## trigonal Li2CaTe2 (space group P-3m1)
HSE06 results
computed minimum direct energy gap: 3.95 eV